Simulation summary

Crystal, Space group, Case, Functional, Remark, Result
Se1 Sn1 Ti1 (11-20), "P3m1, no. 156", 5.0 Å slab, DFT (PBE), -, calculated bandgap 0.00 eV
C1 Mo1 V1, "I-4m2, no. 119", -, DFT (PBEsol), -, frequency of the lowest Γ-point optical mode (negative values denote imaginary frequencies) 155.8 1/cm
Ge3Sn2SiN8, Pm, "neutral Ge vacancy (site 3 of 3), 28-atom cell", DFT (PBEsol), -, average outward relaxation of the first-neighbor shell around the defect 0.013 angstrom; maximum atomic displacement in the host lattice 0.527 angstrom
rock-salt YO (001), -, 12.1 Å slab, DFT (PBE), -, electronic DOS in a window of about ±0.2 eV centered on the Fermi energy 0.442 states/eV per atom
Hf3GeO8, C2/m, -, DFT (PBE), -, mean separation ⟨d⟩ between hafnium and its 6 closest neighbors 2.100 angstrom
cubic Laves phase SrPd2, Fd-3m, "neutral Pd vacancy, 24-atom cell", DFT (LDA), -, electronic DOS in a window of about ±0.4 eV centered on the Fermi energy 0.459 states/eV per atom
ordered W0.5Mo0.5O3, "Pm, no. 6", -, rVV10, doubtful, average electron effective mass 0.85 mₑ
As1 O5 Ta1, "C2/c, no. 15", -, DFT (PBEsol), doubtful, hole effective mass (harmonic mean over directions) 2.989 mₑ
Ir4Ni3PdGe3Si5, Pm, -, DFT (PBEsol), -, "electronic DOS in a window of about ±0.4 eV centered on the Fermi energy 0.315 states/eV per atom; energy of mixing ΔE_mix (reference states: Ir4Ni4Ge3Si5 and Ir4Pd4Ge3Si5, both in space group Pm) 5.356 meV/atom"
ScGa3O6, Cm, -, DFT (PBEsol), -, E_f -2.28 eV/atom
Bi1 S3 Sb3 Te3, "Cm, no. 8", "2D sheet, thickness of 2 layers", PBEsol+D3, doubtful, IP 4.97 eV
anatase-type ZrO2, "I4_1/amd, no. 141", "yttrium substituting for zirconium, 1/10 substitution", SevenNet-l3i5 (machine-learned potential), -, substitution energy 1.91 eV